PaTaC2 (space group R-3m, no. 166) / DFT (r2SCAN) / density 13.53 g/cm³ / energy above competing phases 42 meV/atom / cohesive energy 8.07 eV/atom / states at Fermi level 0.41 per eV per atom
Th3InN (space group Pm-3m, no. 221) / DFT (r2SCAN) / density 10.92 g/cm³ / energy above competing phases 22 meV/atom / cohesive energy 5.84 eV/atom / states at Fermi level 0.87 per eV per atom
Tl4P2O7 (space group C2/c, no. 15), spin polarization neglected / DFT (r2SCAN) / density 7.49 g/cm³ / cohesive energy 4.48 eV/atom; vs lab value: Tl4P2O7 (monoclinic): density = 6.786 g/cm³ (293 K)
Fe2NiSb2 (space group C2/m) / DFT (r2SCAN) / density 8.15 g/cm³ / energy above competing phases 164 meV/atom / cohesive energy 3.77 eV/atom / states at Fermi level 0.53 per eV per atom
RbMo3O6 (space group P21/m) / DFT (r2SCAN) / density 5.15 g/cm³ / energy above competing phases 9 meV/atom / cohesive energy 5.53 eV/atom / states at Fermi level 0.19 per eV per atom
AgCu2TaTe2S2 (space group P2, no. 3) / DFT (r2SCAN) / density 5.97 g/cm³ / energy above competing phases 23 meV/atom / cohesive energy 4.14 eV/atom
MgMoB4 (space group Pbam, no. 55) / DFT (r2SCAN) / density 4.66 g/cm³ / energy above competing phases 147 meV/atom / cohesive energy 5.56 eV/atom / states at Fermi level 0.06 per eV per atom
Li3BiMg2O6 (space group Fddd, no. 70) / r2SCAN+rVV10 / density 5.29 g/cm³ / energy above competing phases -7 meV/atom / cohesive energy 4.50 eV/atom
Mn5Ga2N (space group Cmmm) / DFT (r2SCAN) / density 6.87 g/cm³ / cohesive energy 3.63 eV/atom / states at Fermi level 0.352 per eV per atom
LaAg3AlTa3O12 (space group R-3c, no. 167) / DFT (r2SCAN) / density 8.48 g/cm³ / energy above competing phases 69 meV/atom / cohesive energy 6.25 eV/atom
AlB2-type HfB2 (space group P6/mmm, no. 191) / DFT (r2SCAN) / density 11.21 g/cm³ / cohesive energy 7.32 eV/atom / states at Fermi level 0.088 per eV per atom; vs lab value: density = 11.2 g/cm³ (hexagonal, theoretical density), cohesive energy = 7.24 eV per atom (hexagonal, atomization energy from thermochemical data at 298 K)
Ba3ScPt2Zn2O3 (space group P4/nmm) / DFT (r2SCAN) / density 7.68 g/cm³ / energy above competing phases 38 meV/atom / cohesive energy 4.99 eV/atom / states at Fermi level 0.11 per eV per atom
Mg2SeS (space group I-42d, no. 122) / DFT (r2SCAN) / density 2.73 g/cm³ / energy above competing phases 21 meV/atom / cohesive energy 3.78 eV/atom
WO(P2O7) (space group C2/m) / r2SCAN+rVV10 / density 4.65 g/cm³ / energy above competing phases -13 meV/atom / cohesive energy 5.77 eV/atom
KMo2O4 (space group C2/c, no. 15) / DFT (r2SCAN) / density 5.19 g/cm³ / energy above competing phases 9 meV/atom / cohesive energy 5.42 eV/atom
Ba2Bi (space group I4/mmm) / r2SCAN+rVV10 / density 6.04 g/cm³ / energy above competing phases 20 meV/atom / cohesive energy 3.34 eV/atom / states at Fermi level 0.41 per eV per atom
Ca3Mg2As2Te2 (space group P-3m1, no. 164) / r2SCAN+rVV10 / density 3.91 g/cm³ / energy above competing phases 21 meV/atom / cohesive energy 3.84 eV/atom
CuVO3 (space group C2/m) / DFT (r2SCAN) / density 4.58 g/cm³ / energy above competing phases 32 meV/atom / cohesive energy 5.30 eV/atom
LiMg2Hf4B12H (space group R3m, no. 160) / DFT (r2SCAN) / density 7.53 g/cm³ / energy above competing phases 29 meV/atom / cohesive energy 6.07 eV/atom / states at Fermi level 0.09 per eV per atom
Ce2Y15Ta5Tc2O42 (space group P1) / DFT (r2SCAN) / density 6.43 g/cm³ / energy above competing phases 29 meV/atom / cohesive energy 7.18 eV/atom / states at Fermi level 0.17 per eV per atom
Zr2CoGa8 (space group P4/mmm, no. 123) / DFT (r2SCAN) / density 7.41 g/cm³ / energy above competing phases 9 meV/atom / cohesive energy 3.97 eV/atom / states at Fermi level 0.36 per eV per atom
BeIn2O4 (space group Pnma, no. 62) / DFT (r2SCAN) / density 6.09 g/cm³ / energy above competing phases 53 meV/atom / cohesive energy 4.97 eV/atom
MgZr (space group Pbcm) / DFT (r2SCAN) / density 4.15 g/cm³ / cohesive energy 3.67 eV/atom / states at Fermi level 0.774 per eV per atom
Hg8Cd7PdO16 (space group P-1, no. 2), spin polarization neglected / hybrid DFT (HSE06) / density 8.66 g/cm³